1. LaRhPdSb₂ in P4/nmm, #129: HSE06 theoretical band gap with spin-orbit coupling 0.00 eV
2. LaNi₆Sn₆ in Immm, #71: r²SCAN colour CIELAB (L*) 75, colour CIELAB (a*) 1, colour CIELAB (b*) 2, colour CIELAB (C*) 2
3. CaPdZnAl in R3m, #160: r²SCAN interband ε2 (3 eV) 3.5, interband ε2 (5 eV) 5.2
4. CeCu₆O₈Br in Fm-3m, #225: r²SCAN electrons per atom (filled shells, Ce 5d) 1.3, band centre from the Fermi level (filled shells, Ce 5d) -4.92 eV, electrons per atom (filled shells, Ce 4f) 0.9, band centre from the Fermi level (filled shells, Ce 4f) -2.29 eV, electrons per atom (filled shells, Cu 3d) 9.2, band centre from the Fermi level (filled shells, Cu 3d) -2.85 eV